Simulation summary

compound & space group & system & method & remark & result & expt. \\
\hline
α-quartz-type BeF2 & - & (0001) surface plane, 7.0 Å thick film & PBE0@PBE & - & theoretical minimum direct energy gap 10.25 eV & - \\
Fe & Fm-3m, No. 225 & (001) surface plane, 7.3 Å thick film & GGA-PBEsol & - & magnetic moment 1.54 Bohr magnetons per atom & - \\
GaB2N3 & Imm2 & C substituting for N (3-fold site), 1 in 15 & r²SCAN & - & energy of substitution 3.86 eV & - \\
hexagonal delafossite ScCuO2 & - & (11-20) surface plane, 8.0 Å thick film & optB86b-vdW & - & EA 2.29 eV & - \\
Ti3Al5 & Pmmm, No. 47 & neutral Al-site vacancy (site 3 of 4), Al-rich case, periodic cell with 32 atoms & GGA-PBEsol & - & formation energy E_f 1.93 eV & - \\
Zr2Fe & I4/mcm, No. 140 & (101) surface plane, 4.2 Å thick film & GGA-PBEsol & - & E_vac − E_F 3.67 eV & - \\
Ta3CN2 & Amm2, No. 38 & (010) surface plane, 9.0 Å thick film & GGA-PBEsol & - & density of electronic states g(E) within roughly 0.2 eV on either side of the Fermi level 0.512 states/eV per atom & - \\
ordered AgBr0.75Cl0.25 & Pm-3m, No. 221 & - & GFN1-xTB (tight binding) & - & alloy formation enthalpy from the Fm-3m parent compounds AgCl and AgBr -4.795 meV atom⁻¹ & - \\
ordered In0.75Ga0.25P & Cm, No. 8 & - & r²SCAN & - & atomic volume 24.3 Å³/atom & - \\
CdPbSSe & R3m & (11-20) surface, 6.1 Å film & vdW-DF-C09 & - & theoretical minimum direct energy gap 2.139 eV & - \\
MoNbTe4 & P-6m2, No. 187 & W replacing Mo, substitution level 1/4 & PET-MAD-S 1.6 (machine-learned potential) & doubtful: it includes the strain energy of another functional's geometry & energy of substitution 0.71 eV & - \\
monoclinic Cu2SnS3 & - & (010) surface plane, 5.7 Å thick film & GGA-PBE & doubtful: it includes the strain energy of another functional's geometry & surface energy per unit area 0.45 J/m^2 & - \\
Co3Ni3Cd2N2 & Pmmm, No. 47 & O replacing N (next to 4 Co and 2 Ni), doped with 25% oxygen & GGA-PBEsol & - & density of electronic states g(E) within roughly 0.4 eV on either side of the Fermi level 0.845 states/eV per atom; spin polarisation of the electronic states near the Fermi level -46.41 %; total spin magnetic moment of the cell 7.038 μB; maximum site-projected spin moment 1.032 μB & - \\
ZnSiN2 & R3m, No. 160 & (11-20) surface plane, 7.6 Å thick film & optB88-vdW & - & theoretical bandgap 1.33 eV & - \\
ordered Ga0.5Al0.5N & - & slab cut parallel to the (11-20) plane, t ≈ 8 Å, outermost Ga atoms replaced with Sc & GGA-PBEsol & - & ionization energy 4.39 eV & - \\
Sn2GeS5Se & - & atomically thin sheet & GGA-PBE & doubtful & EA 5.48 eV & - \\
TlGaGe2Te2 & R3m, No. 160 & atomically thin sheet, 1-layer slab & PET-OMAD-S+D3(BJ) (machine-learned potential) & - & energy of cleavage 0.58 J/m^2 & - \\
Fe3PtPd2 & P4/mmm, No. 123 & - & PET-OMat-S (machine-learned potential) & - & lowest ω_opt(Γ) (< 0 if imaginary) 69.93 1/cm & - \\
Si2N2O & Cmc21, No. 36 & (010) surface plane, 5.5 Å thick film & GGA-PBEsol & - & EA 3.79 eV & - \\
ordered Cd0.5Zn0.5S0.5Se0.5 & R3m, No. 160 & Al replacing Zn, substitution level 1/7 & PBE+D3(BJ) & doubtful: it includes the strain energy of another functional's geometry & energy of substitution 0.44 eV & - \\
NiAl & - & slab cut parallel to the (110) plane, t ≈ 14 Å, outermost Al atoms replaced with Fe & GGA-PBEsol & - & magnetic moment 0.52 Bohr magnetons per atom & - \\
ordered W0.5Mo0.5S2 & Pmma, No. 51 & - & PBE+D3(BJ) & - & lattice constant a 12.10 angstrom; b 3.151 angstrom; unit cell dimension c 5.459 angstrom; ρ 6.513 g/cc; mean nearest-neighbour (NN) spacing 2.402 angstrom; mean layer spacing 6.048 angstrom & - \\
C & Fd-3m & neutral C interstitial, 32-atom cell & GGA-PBE & - & total spin magnetic moment of the cell 2 μB; maximum site-projected spin moment 0.249 μB & - \\
Li5PCl2 & P2/m & - & GGA-PBE & - & effective mass of electrons 0.43 m0 & - \\
rutile TiO2 & P42/mnm & - & HSE & - & theoretical bandgap 3.39 eV & band gap = 3.03 eV (rutile, bulk) \\
Ta3TiGe2Si6 & C2, No. 5 & - & GGA-PBE & doubtful: the average over energy may be far from the value at the Fermi level itself, and can even change the other way & density of electronic states g(E) within roughly 0.4 eV on either side of the Fermi level 0.342 states/eV per atom & - \\
In2AlP2As & P3m1, No. 156 & S replacing P (next to 1 Al and 3 In), substitution level 1/8 & GGA-PBE & - & lattice constant a 4.173 angstrom; unit cell dimension c 10.20 angstrom; mean dopant–neighbour distance over the 4 closest atoms 2.601 angstrom & - \\
TiMoN & I41md & (110) surface, 4.4 Å film & MACE-MPA-0 (machine-learned potential) & - & surface energy per unit area 2.36 J/m^2 & - \\
TiSnAs2Te2 & Imm2, No. 44 & (100) surface plane, 3.6 Å thick film & PET-OMAD-S (machine-learned potential) & - & surface energy per unit area 0.52 J/m^2 & - \\
MnFe2Co & Imm2, No. 44 & (010) surface plane, 4.0 Å thick film & r²SCAN & - & maximum site-projected spin moment 3.689 μB & - \\
Li2PdIn & F-43m & (110) surface, 4.5 Å film & CHGNet 0.3.0 (machine-learned potential) & - & surface energy per unit area 0.39 J/m^2 & - \\
In2AlP3 & I-4m2, No. 119 & (100) surface plane, 8.1 Å thick film & GGA-PBEsol & - & surface energy per unit area 0.78 J/m^2 & - \\